With PBE0-D3(BJ)//ωB97X-D3(BJ), we obtain for the EI fragmentation pathway ZnH + e⁻ → Zn⁺ + H + 2e⁻ (gas phase) (remark: not checked against measurements) a thermochemical onset at 0 K of 10.21 eV.

Calculations on the gas-phase negative-ion formation process BiH + e⁻ → H⁻ + Bi with B2GP-PLYP-D3(BJ)//ωB97X-D3(BJ) (remark: not checked against measurements) yield a thermochemical onset at 0 K of 1.61 eV.

With B2GP-PLYP-D3(BJ)//ωB97X-D3(BJ), we obtain for the gas-phase dissociative ionization e⁻ + Mo(NtBu)2(NH2)2 → Mo(NtBu)2(NH2) + NH2⁺ + 2 e⁻ (remark: not checked against measurements) a thermochemical onset at 0 K of 14.85 eV.

With ωB97M-V//ωB97X-D3(BJ), we obtain for the gas-phase electron-impact dissociative ionization e + CoF(CO) → CoF⁺ + CO + 2e (remark: not checked against measurements) a thermochemical onset at 0 K of 10.37 eV.

Calculations on the gas-phase dissociative electron attachment e⁻ + AsMe2(SMe) → AsMe(SMe) + CH3⁻ with ωB97M-V//ωB97X-D3(BJ) (remark: not checked against measurements) yield a thermochemical onset at 0 K of 2.52 eV.

With ωB97M-V//ωB97X-D3(BJ), we obtain for the gas-phase ion-pair formation e⁻ + Si(NH2)(OMe)2 → Si(NH2)(OMe)⁺ + OCH3⁻ + e⁻ (remark: not checked against measurements) a thermochemical onset at 0 K of 9.51 eV.

Calculations on the gas-phase DEA channel (SiCl3)2O + e⁻ → SiCl3O + SiCl3⁻ (parent molecule: hexachlorodisiloxane) with ωB97M-V//ωB97X-D3(BJ) (remark: not checked against measurements) yield a thermochemical onset at 0 K of 2.92 eV.

With ωB97M-V//ωB97X-D3(BJ), we obtain for the gas-phase ion-pair formation e⁻ + SeEtF → SeF⁻ + C2H5⁺ + e⁻ (remark: not checked against measurements) a thermochemical onset at 0 K of 8.45 eV.